1. TlCuO (I4/m): r2SCAN's bands fitted to HSE06's (with spin-orbit coupling) SOC-included HSE06 gap of the input bands 1.11 eV
2. Cu3Sn2Ge3P6 (I-43m), temperature: 600, bands: hse06, carriers: electrons, doping: 19: r2SCAN's bands fitted to HSE06's (with spin-orbit coupling) SOC-included HSE06 gap of the input bands 0.61 eV
3. chalcopyrite silver gallium telluride, temperature: 600, bands: hse06, carriers: electrons, doping: 19: r2SCAN's bands fitted to HSE06's (with spin-orbit coupling) SOC-included HSE06 gap of the input bands 1.06 eV
4. GeSbTe (P3m1), temperature: 900, bands: hse06, carriers: electrons, doping: 19: r2SCAN's bands fitted to HSE06's (with spin-orbit coupling) SOC-included HSE06 gap of the input bands 0.08 eV
5. Cu2TiSe3 (C222), temperature: 600, bands: hse06, carriers: holes, doping: 19: r2SCAN's bands fitted to HSE06's (with spin-orbit coupling) SOC-included HSE06 gap of the input bands 1.48 eV
6. Tl3Ni4InO14 (R-3m), temperature: 900, bands: hse06, carriers: electrons, doping: 19: r2SCAN's bands fitted to HSE06's (with spin-orbit coupling) SOC-included HSE06 gap of the input bands 2.23 eV
7. LuSbTe3 (R-3m), temperature: 600, bands: hse06, carriers: holes, doping: 19: r2SCAN's bands fitted to HSE06's (with spin-orbit coupling) SOC-included HSE06 gap of the input bands 0.49 eV
8. ordered Cd0.5Zn0.5As2 (F222), temperature: 600, bands: hse06, carriers: electrons, doping: 19: r2SCAN's bands fitted to HSE06's (with spin-orbit coupling) SOC-included HSE06 gap of the input bands 1.12 eV
9. As2Te2Se (R-3m), temperature: 600, bands: hse06, carriers: holes, doping: 19: r2SCAN's bands fitted to HSE06's (with spin-orbit coupling) SOC-included HSE06 gap of the input bands 0.62 eV
10. KMgBi (P4/nmm), temperature: 900, bands: hse06, carriers: holes, doping: 19: r2SCAN's bands fitted to HSE06's (with spin-orbit coupling) SOC-included HSE06 gap of the input bands 0.46 eV
11. ordered Mg2.5Zn0.5Sb2 (Pm): r2SCAN's bands fitted to HSE06's (with spin-orbit coupling) SOC-included HSE06 gap of the input bands 0.14 eV
12. mercury sulfide (HgS) (C2/c), temperature: 600, bands: hse06, carriers: electrons, doping: 19: r2SCAN's bands fitted to HSE06's (with spin-orbit coupling) SOC-included HSE06 gap of the input bands 2.55 eV